Calculated properties

At the r2SCAN-D4//ωB97X-D3(BJ) level, the gas-phase dissociation SnF4(NMe3) → SnF3(NMe3) + F (remark: not checked against measurements) shows a bond dissociation energy at 0 K of 4.78 eV.
At the HISS level, a substitutional fluorine impurity (F_O) in amorphous In-Ga-Zn-O of composition In:Ga:Zn = 2:2:1 (O position with first-shell In at 2.05, 2.13, 2.16 Å in the undefected host, E_F at the CB minimum, (1/2)F2 and (1/2)O2 as energy references) (remark: a learned potential made the glass; not checked against measurements; one site in one model) shows a formation energy (charge +1) of -0.56 eV and a formation energy (charge -1) of -0.57 eV.
At the rev-vdW-DF2 level, gaseous ZrC10H27N3Si in the saturated vapor over solid Zr2(C6H15NSi)2(NMe2)4 (C6H15NSi has SMILES CC(C)(C)[Si](C)(C)[N-2]) (molecular crystal, space group P21/c, 2 formula units per primitive cell) (remark: this method missed its lab check on differences between like compounds; melting and decomposition are ignored; this method overstates metal-organics' vapor pressures, on average over tenfold; a very soft mode may overstate the entropy and pressure; this functional's sublimation energies depend on the pseudopotentials) shows a mole fraction (at the temperature where the vapor pressure is 1 Torr) of 6.1e-22.
At the PBE0-D3(BJ)//ωB97X-D3(BJ) level, the gas-phase dissociation WO2(NEtMe)2 → WO2(NEtMe) + NEtMe (remark: not checked against measurements) shows a bond dissociation energy at 0 K of 3.78 eV.
According to r2SCAN ΔSCF on HSE06 geometries, a Hf atom (bonded to 6 O at 2.04 to 2.22 Å; 2.2 Å from the defect's centre; 1.5 Å into the orthorhombic Hf0.5Zr0.5O2 from the interface) at an O vacancy (charge +2; 0.4 Å into the orthorhombic Hf0.5Zr0.5O2 from the interface) in a stack of orthorhombic Hf0.5Zr0.5O2(100) on amorphous SiO2 (remark: atoms' shifts narrowly missed their lab check; one small model of the interface; the alloy is an ordered stand-in; atoms move off their sites; the frozen core made Hf's shifts 21% too large in test molecules) has a core-level Hf 4f binding-energy shift (relative to the same atom without the defect) of 0.94 eV.
At the CCSD(T)//PBE0-D3(BJ) level, the gas-phase reaction Ru(CH3)Cp(CO)2 → Ru(CH3)(CO)2 + Cp (remark: not checked against measurements) shows a reaction enthalpy at 298 K of 445.4 kJ/mol.
According to LAK on r2SCAN geometries, a Zn atom (bonded to 4 O; to 5 O without the defect; 2.57 Å from the defect) at an O vacancy (charge 0; the missing O was bonded to 2 In and 3 Zn; nearest metals Zn at 1.7 Å, In at 2.0 Å, Zn at 2.2 Å, Zn at 2.6 Å and In at 2.6 Å) in amorphous In-Zn oxide (In:Zn = 1:1) (remark: such values missed their lab check; a learned potential made the glass; the sign means little, as η is near 1) has a quadrupole coupling C_Q of ⁶⁷Zn of 28.2 MHz.
According to r2SCAN, the Al–H complex (Al(Y)–H(i)) in bixbyite O3Y2 (charge +1, C1 symmetry, local vibrational mode: the highest of 6, mainly a stretch of O-H) (remark: the structure may be metastable in r2SCAN) has a share of the mode's kinetic energy (on the defect's H) of 0.94, a share of the mode's kinetic energy (on an O 0.98 Å from the defect's H) of 0.06 and an angle of the motion from a ⟨110⟩ direction (for the defect's H) of 5 degrees.
According to harmonic transition-state theory on RPBE//rev-vdW-DF2, the reaction NiCp2* → Ni(cyclo[CCHCHCHCH])(Cp)* + H* on Ni/Si-terminated NiSi(111) precovered with 2.6 H per nm² (in-plane cell area 1.54 nm²) (remark: any barrier to entering the layer is left out; may be too fast, as any rise to the separated fragments isn't counted) has a log10 of the reaction probability per collision from the gas (300 °C, if the layer doesn't block it) of -11.1.
At the PBEsol level, polar orthorhombic (Pca21) ZrO2 with Y on 6.25% of the cation sites, compensating vacancies on 1.56% of the O sites and uncompensated vacancies on 1.56% of the O sites (stress-free, one quasi-random Zr30Y2O62 cell, single domain, axis 1 the long one and 3 along the polarization as counted from fluorite) (remark: not checked against measurements) shows an elastic constant C44 of 74 GPa, an elastic constant C55 of 71 GPa and an elastic constant C66 of 100 GPa.
At the r2SCAN level, a native Si interstitial in 4H-CSi (4H polytype, charge 0, Cs symmetry, local vibrational mode: the 3rd highest of 4 found about its light atoms, mostly of atoms other than the defect's Si, in a phonon gap) (remark: its lab check passed, but had no case like this; further local modes may be missing) shows an isotope shift of the harmonic wavenumber (³⁰Si in place of ²⁸Si at the defect's Si) of -2.1 cm-1.
At the r2SCAN level, a K substitutional on Al in wurtzite AlN (minimum-energy configuration at every charge state) (remark: not checked against measurements) shows a relaxation volume (charge -1, Fermi level at the valence band top) of 15.9 Å³, a relaxation volume (charge -1, Fermi level at the conduction band bottom) of 9.2 Å³, a slope of the formation energy with tensile biaxial strain in the (001) plane (charge -1, Fermi level at the valence band top) of -448 meV/%, a slope of the formation energy with tensile strain under uniaxial stress along [100] (charge -1, Fermi level at the valence band top, minimum over orientations) of -165 meV/% and a slope of the formation energy with tensile strain under uniaxial stress along [100] (charge -1, Fermi level at the valence band top, maximum over orientations) of -149 meV/%.
At the r2SCAN level, a Ga atom (neighbours O at 1.82, 1.83 and 1.83 Å; nearest metal Zn at 2.77 Å; 1.51 Å from the defect) with the most spin in its sphere at an O vacancy (charge +1; the missing O was bonded to 1 Ga and 2 Zn; nearest metals Ga at 1.5 Å, Zn at 1.8 Å, Zn at 2.1 Å, Zn at 3.4 Å and Ga at 3.6 Å) in amorphous InGaZnO4 of low density (5.24 g/cm³) (remark: a learned potential made the glass; this form is never the stable one in HSE06) shows a net s spin on the atom (in its PAW sphere) of 0.049 electrons, a net p spin on the atom (in its PAW sphere) of 0.074 electrons and a net d spin on the atom (in its PAW sphere) of 0.015 electrons.
At the B2GP-PLYP-D3(BJ)//ωB97X-D3(BJ) level, the gas-phase dissociative ionization e⁻ + GaMePh → GaPh + CH3⁺ + 2 e⁻ (remark: not checked against measurements) shows a thermochemical threshold energy at 0 K of 11.13 eV.
At the transition-state theory on HSE06-D3(BJ)//r2SCAN+rVV10 level, WF6 adsorbed on a full inhibitor layer of acetic acid (bound by AcOH + OH* → C2H3O2* + H2O; 3.4 per nm²), less one molecule per cell, on OH-terminated amorphous SiO2 (4.1 OH nm⁻²) (A = 1.45 nm² per cell) (remark: not checked against measurements; one patch of a glass that a learned potential made; the slab has a lower form; with estimated vibrations) shows a log10 of the rate constant of molecular desorption in s⁻¹ (250 °C) of 12.8.
At the optB88-vdW//rev-vdW-DF2 level, dissociation of adsorbed Ru(CF3C(O)CC(CF3)O) into Ru* and CF3C(O)CC(CF3)O* on Ru(0001) (remark: the same calculation in rev-vdW-DF2 missed its lab check; the saddle has no imaginary mode on a rigid slab) shows an activation barrier from the adsorbed reactant of 0.54 eV.